Simulation summary

1. CaH4S2Br2 (C2/m): PBEsol min. optical phonon freq. at Γ (imag. as negative) -205.0 cm-1, average high-frequency dielectric constant 3.200, directionally averaged long-wavelength refractive index 1.789